formula	space group	system	method	remark	result
BiScS3	P21/m	(10-2)-oriented surface, S-terminated, with ScS beneath	r2SCAN+rVV10	-	surface energy γ 0.45 J m-2
CeNiAs	P-6m2	(0001)-oriented surface, terminated by a half-occupied layer of Ce, with NiAs beneath	r2SCAN meta-GGA	-	local magnetic moment of the topmost Ce atoms 1.05 Bohr magnetons
garnet Y3Al5O12	-	As hopping between interstitial positions, charge state +3	HSE06 hybrid DFT	-	barrier to migration in the [1 1 1] direction 0.81 eV
NaSi	C2/c	Al substituting for Si, site 8f at 0.1 0.46 0.86, in the growth that favours it most	r2SCAN with HSE06 band edges	further charges may be stable	formation energy (EF = Eg/2) 1.02 eV
C6H12CaMnO12	C2/c	(10-1)-oriented surface, terminated by H (out of 3 H), with 2 H (out of 3 H) and C beneath, from the bulk band edges	r2SCAN+U+rVV10	-	ionization potential (IP) 5.32 eV
Bi3InSn2Se8	C2/m	-	r2SCAN+rVV10	-	shortest In–Se distance 2.74 angstrom; shortest Sn–Se distance 2.74 angstrom; shortest Bi–Se distance 2.81 angstrom
AgAlTeSe	Cc	(110)-oriented surface, Te-terminated, with Al beneath, from the bulk band edges	r2SCAN+rVV10	-	CBM depth below vacuum 4.02 eV
Au(SeO3)Cl	P-1	S substituting for Cl, site 2i at 0.27 0.2 0.43	DD-RSH-CAM	-	(+/0) thermodynamic transition level above the valence band edge 1.87 eV; (+/0) thermodynamic transition level below the conduction band edge 2.06 eV; (0/-) thermodynamic transition level above the valence band edge 3.39 eV; (0/-) thermodynamic transition level below the conduction band edge 0.55 eV
PrNi5	P6/mmm	(10-11)-oriented surface, terminated by a half-occupied layer of Ni, with Ni and PrNi2 beneath	r2SCAN meta-GGA	-	isotropic part of the surface stress tensor (positive for tension) 1.2 N/m
HfO2	Pca21	Bi substituting for Hf	DD-RSH-CAM	further charges may be stable	(+/-) thermodynamic transition level above the valence band edge 2.46 eV; (+/-) thermodynamic transition level below the conduction band edge 4.72 eV
Sr2ZrO4	Pbam	F substituting for O, site 4g at 0.21 0.05 0	r2SCAN with HSE06 band edges	further charges may be stable	no. of unpaired e⁻ (charge +1) 0.00; no. of unpaired e⁻ (charge 0) 1
rutile SnO2	-	In substituting for Sn adjacent to N substituting for O	HSE06 hybrid DFT	N_O(+4) may not be converged; the host may rearrange around N_O(+4)	binding energy Eb ((In_Sn–N_O)^3+ from In_Sn^- + N_O^4+, isolated defects minus complex) 2.68 eV
Ti3Sn2O10	Cmm2	(110) surface, ending in 5 O over Ti4Sn and, on the other side, ending in 5 O over Ti2Sn3	r2SCAN meta-GGA	-	mean surface excess energy per unit area 1.10 J m-2; tensile surface stress averaged over both faces and all in-plane directions 0.6 N/m
CoGa0.233Zr0.767	Pm-3m	random alloy	r2SCAN meta-GGA	-	energy of mixing -10.2 meV atom⁻¹; interaction parameter of mixing Ω_mix -0.114 eV per shared site; spin magnetisation per atom 0.40 μB per atom; density ρ 7.83 g/cc; relative excess volume V^E/V_Vegard 0.7 %
BeB12C2	R-3m	(10-14)-oriented surface, terminated by 3 B, with 3 B and C beneath, from the bulk band edges	HSE06 hybrid DFT	-	ionization potential (IP) 5.98 eV
Sr5In3	I4/mcm	(112)-oriented surface, terminated by a half-occupied layer of Sr, with Sr beneath	r2SCAN meta-GGA	-	surface energy γ 0.49 J m-2
hexagonal ZnTiO3	-	Al substituting for Zn	HSE06 hybrid DFT	further charges may be stable	0–0 transition energy for hole capture starting from charge state 0 4.08 eV; lattice relaxation energy for hole capture by the 0 charge state 0.94 eV; average phonon energy for hole capture in charge state 0 73 meV; Huang–Rhys factor S (lower bound, hole capture, q = 0) 13.0; classical hole capture barrier (q = 0) 2.61 eV; luminescence peak if a centre of charge 0 captures a hole radiatively 3.14 eV
Ba5Mo2O10	Cc	(010)-oriented surface, terminated by a half-occupied layer of Ba4O2, with O beneath	r2SCAN+U	-	surface energy γ 0.67 J m-2
ScF3	P6/mmm	(21-30)-oriented surface, terminated by a half-occupied layer of ScF, with F beneath	r2SCAN meta-GGA	-	energy of filled surface states above the top of the valence band 0.75 eV; isotropic part of the surface stress tensor (positive for tension) 0.6 N/m
Ta7Mo	C2/m	(112) surface, ending in Ta7Mo over Ta7Mo	r2SCAN meta-GGA	-	work function φ 4.80 eV
4H-SiC	-	Al hopping between interstitial positions, charge state +3	r2SCAN meta-GGA	this method missed its lab check	ΔEm for migration in the (0 0 1) plane 2.42 eV
brannerite-type CuV2O6	C2/m	(111)-oriented surface, O-terminated, with 2 O beneath	r2SCAN meta-GGA	-	surface energy γ 0.48 J m-2
brookite TiO2	Pbca	vanadium substituting for Ti	HSE06 hybrid DFT	-	(+/0) thermodynamic transition level above the valence band edge 1.95 eV; (+/0) thermodynamic transition level below the conduction band edge 1.91 eV; (0/-) thermodynamic transition level above the valence band edge 2.80 eV; (0/-) thermodynamic transition level below the conduction band edge 1.07 eV
Bi4In2S9	P-3c1	(0001)-oriented surface, In-terminated, with 3 S beneath, from the bulk band edges	HSE06 hybrid DFT	-	ionization potential (IP) 6.60 eV